First-principles data

compound & system & functional & remark & result \\
\hline
amorphous InGaZnO4 quenched at 3 K/ps & O atom (bonded to 1 Ga and 3 Zn; to 1 In, 1 Ga and 2 Zn without the defect; 2.59 Å from the defect) at interstitial H (charge -1; as H on metal; nearest metals In at 1.8 Å, Zn at 1.9 Å, Zn at 2.1 Å, Zn at 2.3 Å and In at 3.2 Å) & r²SCAN & such values missed their lab check; a learned potential made the glass; usually not the lowest form at this charge; includes a lasting rearrangement of the glass & ¹⁷O quadrupolar coupling constant C_Q 2.78 MHz; asymmetry parameter η of the electric field gradient tensor 0.70 \\
amorphous In-Ga-Zn oxide (In:Ga:Zn = 3:1:2) & O atom (bonded to 4 In; 3.14 Å from the defect) at an O vacancy (charge +2; the missing O was bonded to 3 In and 1 Zn; nearest metals In at 2.4 Å, In at 2.5 Å, In at 2.6 Å, Zn at 2.8 Å and In at 3.5 Å) & r²SCAN & such values missed their lab check; a learned potential made the glass & ¹⁷O quadrupolar coupling constant C_Q 1.97 MHz; asymmetry parameter η of the electric field gradient tensor 0.44 \\
amorphous In-Ga-Zn oxide (In:Ga:Zn = 2:1:1) & O atom (bonded to 2 In and 1 Ga; 3.86 Å from the defect) at interstitial H (charge +1; as a hydroxyl; nearest metals In at 2.4 Å, In at 2.5 Å, Ga at 2.6 Å, In at 2.8 Å and In at 3.0 Å) & HSE06 on r²SCAN geometries & such values missed their lab check; a learned potential made the glass & ¹⁷O quadrupolar coupling constant C_Q 4.75 MHz \\
amorphous In-Ga-Zn oxide (In:Ga:Zn = 1:1:4) & O atom (bonded to 4 Zn at 1.95 to 1.99 Å), defect-free, quenched sample 1 & r²SCAN & such values missed their lab check; a learned potential made the glass & ¹⁷O quadrupolar coupling constant C_Q 2.62 MHz; asymmetry parameter η of the electric field gradient tensor 0.14 \\
a-In–Ga–Zn–O with cation ratio In:Ga:Zn = 2:1:2 & O atom (bonded to 2 In, 1 Ga and 1 Zn; 3.92 Å from the defect) at interstitial H (charge -1; as H on metal; nearest metals Zn at 1.8 Å, In at 1.8 Å, Zn at 3.0 Å, Ga at 3.0 Å and In at 3.0 Å) & LAK on r²SCAN geometries & such values missed their lab check; a learned potential made the glass; usually not the lowest form at this charge; includes a lasting rearrangement of the glass; the sign means little, as η is near 1 & ¹⁷O quadrupolar coupling constant C_Q -2.50 MHz \\
amorphous gallium-zinc oxide (2:1 Ga:Zn) & O atom (bonded to 2 Ga and 1 Zn; 3.76 Å from the defect) at interstitial H (charge -1; as a hydroxyl; nearest metals Ga at 2.5 Å, Ga at 2.5 Å, Zn at 2.6 Å, Zn at 2.7 Å and Ga at 3.1 Å) & r²SCAN & such values missed their lab check; a learned potential made the glass; metals trap two of the electrons, and in HSE06 such forms are almost never as stable as charge +1; includes a lasting rearrangement of the glass & ¹⁷O quadrupolar coupling constant C_Q -3.77 MHz; asymmetry parameter η of the electric field gradient tensor 0.77 \\
amorphous In-Ga-Zn oxide (In:Ga:Zn = 1:1:2) & O atom (neighbours Ga at 1.81 Å (which has 4 O), In at 2.13 Å (5 O), In at 2.19 Å (5 O); 2.43 Å from the defect) at interstitial H (charge -1; as H on metal; nearest metals In at 1.8 Å, In at 2.0 Å, In at 2.9 Å, Zn at 3.0 Å and Zn at 3.0 Å) & r²SCAN & such values missed their lab check; a learned potential made the glass; usually not the lowest form at this charge; includes a lasting rearrangement of the glass & ¹⁷O quadrupolar coupling constant C_Q 3.80 MHz; asymmetry parameter η of the electric field gradient tensor 0.54 \\
amorphous indium-zinc oxide (1:2 In:Zn) & O atom (bonded to 2 In and 2 Zn; 1.86 Å from the defect) at interstitial H (charge +1; as a hydroxyl; nearest metals Zn at 2.5 Å, In at 2.5 Å, In at 2.7 Å, In at 2.7 Å and In at 2.8 Å) & HSE06 on r²SCAN geometries & such values missed their lab check; a learned potential made the glass & ¹⁷O quadrupolar coupling constant C_Q -3.33 MHz \\